Formula, Symmetry, Case, Theory, Result
zincite (zinc(II) oxide), -, "S_O-N_O, charge 0, spin 1/2, about Cs symmetry, nucleus: Zn with 1 N at 1.97 Å and 3 O at 2.00 Å, 1.97 Å from the atom with the most spin", r²SCAN on HSE06 geometries, quadrupole coupling eQVzz/h of ⁶⁷Zn -9.96 MHz; net spin on the atom (in its Voronoi cell) 0.015 electrons
α-aluminum oxide, R-3c, "Zn_Al-Ge_Al, charge +1, spin 1/2, about C1 symmetry, nucleus: Zn with 6 O at 1.92 to 2.18 Å, part of the defect, 2.08 Å from the atom with the most spin", HSE06 hybrid DFT, quadrupole coupling eQVzz/h of ⁶⁷Zn -33.3 MHz; field-gradient asymmetry η 0.28; net spin on the atom (in its Voronoi cell) 0.131 electrons; net s spin on the atom (in its PAW sphere) -0.017 electrons; net p spin on the atom (in its PAW sphere) -0.018 electrons; net d spin on the atom (in its PAW sphere) 0.167 electrons